Simulation summary

| compound | space group | case | method | remark | result |
|---|---|---|---|---|---|
| 1:2:4 reaction of gaseous W(C6H6)2, SiCl4 and H2 yielding one formula unit of solid WSi2 plus 2 C6H6(g) and 8 HCl(g) | - | - | optB88-vdW//rev-vdW-DF2 | this method missed its lab check, putting depositions too far uphill | reaction free energy with each gas at 1 bar (300 °C) 0.22 eV; reaction free energy with each gas at 1 bar (400 °C) -0.25 eV |
| HfZrO4 | Pc | C on O's site next to Ta on Hf's site, polar orthorhombic phase, Hf and Zr in alternate (001) planes, charge 0, spin 1/2, on the O site with 2 Hf and 1 Zr at a mean 2.11 Å, about C1 symmetry, nucleus: O with 2 Hf at 2.05 to 2.15 Å and 1 Zr at 2.14 Å, 2.72 Å from the atom with the most spin | r²SCAN on HSE06 geometries | this charge is never the stable one; in a test radical the isotropic part was over 25% off the all-electron value | isotropic ¹⁷O hyperfine coupling a -19.3 MHz; axial ¹⁷O hyperfine coupling b (A∥ = a + 2b) -6.63 MHz |
| O vacancy near the amorphous Al2O3/β-Ga2O3(-201) interface | - | a-Al2O3 side, 3.7 Å from interface 1, site with 3 Al nearest neighbors | r2SCAN | one site in one model; one charge is only metastable; the same calculation in HSE06 missed its lab check | transition level above valence band of β-Ga2O3 (+1/0) 3.28 eV |
| F-terminated α-Al2O3(0001) (15.3 F/nm²) | - | ligand transfer F* + AlCl(CH3)2 → CH3* + AlFCl(CH3), which hands CH3 to a top Al atom (originally bonded to 3 O and 3 F; already with 1 CH3 in place of as many F), 1.37 nm² supercell | rev-vdW-DF2//r²SCAN+rVV10 | not checked against measurements; a surface atom is also pulled from its site; other bonds change too; the product has a lower form | reaction energy (from the separated reactants to the separated products) 1.46 eV; desorption energy of the gaseous product 1.18 eV |
| elemental iron | Im-3m | brittle cleavage along a (100) sheet of P solutes occupying Fe lattice sites, P areal density 3.22 nm⁻², i.e. 1 per 4 in-plane primitive cells, uncharged cell, interlayer spacing 1.39 Å at the cut | PBEsol | this method missed its lab check | change in the relaxed work of separation per P atom (its segregation energy from the crystal to the new surface, negative if it embrittles) -1.13 eV; relative change in the relaxed work of separation (from the pure crystal's) -9.4 % |
| polar orthorhombic (Pca21) Hf0.5Zr0.5O2 with Zn on 3.12% of the cation sites and compensating vacancies on 1.56% of the O sites | - | (111) film at -2% biaxial strain, one quasi-random Zr16Hf15ZnO63 cell, uniform polarization reversal with oxygen crossing the cation planes, through Pbcm | LDA | the same calculation in r2SCAN+rVV10 missed its lab check; real films switch at far lower fields | intrinsic coercive field from the path's steepest slope (forward) 16.8 MV/cm; intrinsic coercive field from the path's steepest slope (backward) 16.1 MV/cm |
| reaction Ru(tmm)(CO)3* → Ru(CH2C(CH)CH2)(CO)3* + H* on Al-terminated RuAl(100) precovered with 22.3 Ru per nm² | - | 1.61 nm² cell, tmm: trimethylenemethane | rev-vdW-DF2 | this method missed its lab check on clean surfaces' barriers; the program warned about an electronic state; the search may have missed a lower arrangement of the layer | energy of the transition state relative to the gas-phase reactant -5.04 eV |
| Ge–Ge oxidation in Ge(GeH3)3–GeH3 (Ge cluster model) by ClO⁻(aq) | - | single-step oxidation in 1 M etchant, 3 extra water molecules treated explicitly | LC-ωPBE-D3(BJ)/SMD//B3LYP-D4 | this method missed its lab check; the change with temperature is unreliable; only the oxidant's O transfer was searched, and its Cl transfer may be much faster; ωB97M-V's barriers for Ge and SiGe are far above those from measured etch rates | log10 of the Eyring rate per bond in s⁻¹ (80 °C, 1 mol/L of etchant) -9.4 |
| Ge(001)-(2×1) with all other surface sites capped by H | - | reaction GeH3SiH3(g) → GeH3* + SiH3* (dissociative adsorption) at the two atoms of one dimer (bare Ge and bare Ge), 2.56 nm² supercell | HSE06-D3(BJ)//r²SCAN+rVV10 with a ωB97M-V cluster correction | not checked against measurements | adsorption energy before reaction (negative if bound) -0.66 eV; reaction energy (from the separated reactants to the product) -2.29 eV |
| α-cristobalite SiO2(101) surface with 4.9 single silanol groups per nm² | - | band of the Si-O stretch of OH bonded to Si (mixed with the motion of the slab's own bonds; the lower in wavenumber of 2 such; 2 modes per cell) at the reacting site after the step O-H* + SiMe3(OMe) → O-SiMe2(OMe)* + CH4, 1.6 nm² surface cell | PBEsol | not checked against measurements; the product may have lower forms; rough, from few k-points | infrared intensity (per cell, summed over both in-plane directions) 130 km/mol |
| elementary step CHCHCCH* → C2H2* + CHC* on HfN(100) with mixed Hf/N termination | - | - | r²SCAN+rVV10//rev-vdW-DF2 | the same calculation in rev-vdW-DF2 missed its lab check | activation barrier from the adsorbed reactant 1.35 eV |
| zinc telluride | - | Bi dopant on a Te site | DD-RSH-CAM | - | distance from the Bi atom to its nearest neighbour, Zn (charge +1) 2.69 Å; displacement of the Bi atom from the lattice site (charge +1) 0.08 Å; distance from the Bi atom to its nearest neighbour, Zn (charge 0) 2.63 Å; displacement of the Bi atom from the lattice site (charge 0) 0.07 Å |
| SiIOCH3(ads) → CH3O(ads) + SiI(ads) on ZrSi2(021) (Si termination, axis order c < a < b) | - | - | harmonic transition-state theory on RPBE//rev-vdW-DF2 | - | log10 of the forward rate constant in s⁻¹ (200 °C) 3.4; log10 of the forward rate constant in s⁻¹ (300 °C) 4.9; log10 of the forward rate constant in s⁻¹ (400 °C) 6.0; log10 of the backward rate constant in s⁻¹ (300 °C, per site at unit coverages) -1.0 |
| bare m-HfO2(-111) surface | - | C atom (in C2H6N; bonded to 3 H and N; one of 2 alike) of the adsorbed product of the step SiH(NMe2)3 → SiH(NMe2)2* + NMe2*, adsorbed at an areal density of 0.76/nm² | r²SCAN on r²SCAN+rVV10 geometries | the product may have lower forms | Bader charge of C (ground state) 0.44 e; Bader charge of C (with the core hole, counting its charge) -0.73 e; adsorbate's gain of Bader electrons with the core hole (which overstates the charge transfer) 0.19; range of the initial-state C 1s shifts over the like atoms (highest less lowest) 0.27 eV |
| Ti3SiC2 | P63/mmc | K migration by the vacancy mechanism, on Si's site, paired with a vacancy of Si | optB86b-vdW on r²SCAN geometries | not checked against measurements | solute-vacancy binding energy (positive if they attract) -0.04 eV |
| P-doped wurtzite GaN (2.08% anion substitution) | - | no external stress, supercell composition Ga48PN47 | PBEsol | the same calculation in r2SCAN+rVV10 missed its lab check | optical permittivity perpendicular to c 5.99; optical permittivity along c 6.19 |
| interstitial O near the interface of amorphous Al2O3 on amorphous InGa3Zn2O8 | - | 2.9 Å into the amorphous Al2O3 from interface 2, bonded to 4 Al at charge +2, bonded to 3 Al at charge -2, Fermi level at the VBM of amorphous InGa3Zn2O8, against O2 molecules | r2SCAN | one site in one model; the defect moves or rebonds away from this site; its depth differs with its charge; not checked against measurements | formation energy (charge -1) 1.90 eV |
| InGaZnO4 (R3m) with Ti on 25% of the Zn sites (3.1×10²¹ cm⁻³) | - | crystal with Ga and Zn in separate layers, periodic array of neutral dopants, at the undoped r2SCAN lattice, site symmetry m | r2SCAN | not checked against measurements; another form is close in energy, and other methods may prefer it | mean nearest-neighbor distance of Ti 2.018 Å; shortest nearest-neighbor distance of Ti 1.900 Å; longest nearest-neighbor distance of Ti 2.240 Å; displacement of Ti from the lattice site 0.14 Å; magnetic moment per dopant 1.04 μB; mean nearest-neighbor distance of the replaced atom in the undoped host 1.987 Å |
| CuCl (110) | - | reaction Cu(SMe2)* + Cl* → Cu vacancy + CuCl(SMe2)(g) at a top Cu atom (originally bonded to 3 Cl), 1.60 nm² supercell | ωB97M-V//r²SCAN+rVV10 | not checked against measurements; the whole slab distorted, so it may not be the real surface | desorption energy of the etch product 1.96 eV |
| rock-salt AlN co-doped with 12.5 at.% Ga and 12.5 at.% La (cation basis) | - | cell and ions relaxed to zero stress, single Al36Ga6La6N48 SQS cell | LDA | not checked against measurements | lattice constant a 4.284 Å |
| pristine Ir(111) | - | C atom (bonded to 2 H, N and C; one of 6 alike) of intact adsorbed Ta(NtBu)(NEt2)3, adsorbed at an areal density of 0.63/nm² | r²SCAN+rVV10 | - | shortest bond length C-H 1.09 Å; longest bond length C-H 1.11 Å; bond length C-N 1.49 Å; bond length C-C 1.52 Å; height above the adsorbate-free surface's top heavy atom 2.9 Å |
| monoclinic zirconium(IV) oxide | - | As dopant on a Zr site, net spin moment: 1 μB for charge -2, 0 μB for charge -3 | DD-r²SCAN | one charge is never the lowest (negative U); the same atoms are lower as another defect; a lower electronic state was found; such values missed their lab check | vertical photoionization energy (electron release from charge -3) 1.88 eV |
| zinc-blende SiGe | F-43m | interstitial Co, an ordered alloy, charge +1, spin 1, about Td symmetry, nucleus: Ge with 4 Si at 2.40 to 2.44 Å and 1 Co at 2.81 Å, 2.81 Å from the atom with the most spin, mean of 6 alike | DD-PBE0 on HSE06 geometries | - | net spin on the atom (in its Voronoi cell) 0.000 electrons |
| rutile GeO2 | P42/mnm | Mn on Ge's site, charge 0, spin 3/2, about D2h symmetry | r²SCAN on HSE06 geometries | - | net spin on all the Ge atoms 0.03 electrons; net spin on all the Mn atoms 2.80 electrons; net spin on all the O atoms 0.17 electrons |
| reaction Si3H8* → SiH3SiH2* + SiH3* on Si-terminated CoSi2(111) precovered with 3.4 acac per nm² | - | 1.49 nm² cell, acac: acetylacetonate | rev-vdW-DF2 | this method missed its lab check on clean surfaces' barriers; the layer has a lower arrangement that the search missed; the barrier may be too low, as DFT didn't follow the whole path | activation barrier from the adsorbed reactant 1.13 eV; energy of the transition state relative to the gas-phase reactant 0.78 eV |
| zinc monoselenide | - | Li dopant on a Zn site, lowest formation energy configuration for each q | HSE06 | not checked against measurements | change in formation energy at a hydrostatic volume change of -1.5% (charge -1, Fermi level at the valence band top) -10 meV; change in formation energy at a hydrostatic volume change of +1.5% (charge -1, Fermi level at the valence band top) 4 meV; change in formation energy at -2% biaxial strain in the (001) plane (charge -1, Fermi level at the valence band top) -77 meV; change in formation energy at +2% biaxial strain in the (001) plane (charge -1, Fermi level at the valence band top) -99 meV; change in formation energy at -1% strain under uniaxial stress along [110] (charge -1, Fermi level at the valence band top) -48 meV; change in formation energy at +1% strain under uniaxial stress along [110] (charge -1, Fermi level at the valence band top) -25 meV |
| amorphous Ga-Zn mixed oxide with a molar Ga-to-Zn ratio of 1:5 | - | O atom (of a hydroxyl; neighbours Zn at 2.04 Å (which has 4 O), Zn at 2.12 Å (5 O), Zn at 2.34 Å (4 O); H at 0.995 Å; 1.0 Å from the defect) at interstitial H (charge -1; as a hydroxyl; nearest metals Zn at 2.3 Å, Zn at 2.4 Å, Zn at 2.5 Å, Ga at 2.5 Å and Zn at 2.7 Å) | HSE06 ΔSCF on r²SCAN geometries | a learned potential made the glass; metals trap two of the electrons, and in HSE06 such forms are almost never as stable as charge +1; includes a lasting rearrangement of the glass; without the cell's charged background, about 0.2 eV higher per unit of positive charge | core-level O 1s binding-energy shift (relative to its element's mean in the defect-free film) 0.55 eV |
| amorphous In-Zn mixed oxide with a molar In-to-Zn ratio of 1:5 | - | 78 O atoms, undefected host, quenched structure no. 3 | r2SCAN | such values missed their lab check; a learned potential made the glass | mean size of the quadrupole coupling C_Q of ¹⁷O (over all) 2.39 MHz; mean size of the quadrupole coupling C_Q of ¹⁷O (over the 4 bonded to 3 metals) 4.39 MHz; mean size of the quadrupole coupling C_Q of ¹⁷O (over the 71 bonded to 4 metals) 2.27 MHz; mean size of the quadrupole coupling C_Q of ¹⁷O (over the 3 bonded to 5 metals) 2.54 MHz |
| 4H-carborundum | - | complex of a P dopant on a C site and a Cl dopant on a C site, 4H polytype, charge 0, on the C site with 4 Si at 1.88 to 1.90 Å and the C site with 4 Si at 1.89 Å, atom: Si with 2 C at 1.81 Å, 1 P at 2.10 Å and 2 Si at 2.42 to 2.43 Å, 2.1 Å from the defect | r2SCAN | - | Bader charge of Si (ground state) 1.83 e; change in the Bader charge of Si (from the perfect crystal) -0.90 e |
| N diffusion along the coincidence interface of Cu(111) with Ta-terminated trigonal Ta2N(0001) | - | matched at 13:9 surface cells, rotated by 13.9°, Ta2N strained by -1.2% and -1.2% | r2SCAN | this method missed its lab check; an idealized interface | energy of the substitutional N above the most stable state of N there 0.27 eV |
| pristine Nb(110) | - | ordered monolayer of the phosphonic acid C12H27O3P (R-PO(OH)2 → RPO3H* + ½ H2, R = dodecyl), molecular coverage 5.21 nm⁻², 2 per periodic cell | rev-vdW-DF2 | this kind of calculation missed its lab check; such tilts were far too large | mean tilt of the tails from the surface normal 25.5 degrees |
| gaseous W(CF3)Cl5 | - | name: pentachloro(trifluoromethyl)tungsten | binary-encounter-Bethe (BEB) theory on G0W0 levels//ωB97X-D3(BJ) | not checked against measurements | peak total electron-impact ionization cross section 25.8 Å²; electron energy at the peak of the ionization cross section 80 eV |